[transition-state theory on optB88-vdW//r2SCAN+rVV10] bare a-HfO2, reaction RuCp2 → Ru(C5H5)* + C5H5* (RuCp2 = bis(cyclopentadienyl)ruthenium), 1.19 nm² surface unit cell, gas-phase pressure of 10 Pa (remark: r2SCAN+rVV10 missed its lab check on sticking probabilities; an approximate top, which may be no true saddle; one patch of a glass that a learned potential made): Arrhenius activation energy at 250 °C, relative to the adsorbed state = 1.64 eV, log10 k_fwd (k_fwd in s⁻¹, adsorbed reactant) at 250 °C = -2.8, log10 k_r (reverse reaction, k_r in s⁻¹) at 250 °C = 1.3, lg(r_f / s⁻¹) per site, reverse reaction excluded, T = 250 °C = -5.5
[transition-state theory on ωB97M-V//r2SCAN+rVV10] SiOCH model surface of methylated a-SiO2 (2.8 Si-CH3/nm², 1.4 OH/nm²), reaction O-H* + Ir(MeCp)(chd) → O-Ir(MeCp)(chd·H)* (Ir(MeCp)(chd) = (1,3-cyclohexadiene)(methylcyclopentadienyl)iridium), 1.45 nm² surface unit cell, gas-phase pressure of 10 Pa (remark: r2SCAN+rVV10 missed its lab check on sticking probabilities; one patch of a glass that a learned potential made; the slab may have a lower form): Arrhenius activation energy at 250 °C, relative to the adsorbed state = 1.47 eV, log10 k_fwd (k_fwd in s⁻¹, adsorbed reactant) at 250 °C = -2.8, log10 k_r (reverse reaction, k_r in s⁻¹) at 250 °C = 2.1, lg(r_f / s⁻¹) per site, reverse reaction excluded, T = 250 °C = -9.2
[transition-state theory on rev-vdW-DF2//r2SCAN+rVV10] TiN (100), bare, reaction [C3H5O]* + Ru(EtCp)2 → EtCp* + [C3H5O]Ru(EtCp)* (Ru(EtCp)2 = bis(ethylcyclopentadienyl)ruthenium) at a full inhibitor layer of acetone (bound by acetone → C3H5O* + ½ H2; 3.4 per nm²), 1.78 nm² surface unit cell, gas-phase pressure of 10 Pa (remark: not checked against measurements; from a constrained structure, not a true saddle; with estimated vibrations): Arrhenius activation energy at 250 °C, relative to the adsorbed state = 4.84 eV, log10 k_fwd (k_fwd in s⁻¹, adsorbed reactant) at 250 °C = -33.2, log10 of the fraction of impinging molecules that react at 250 °C = -46.6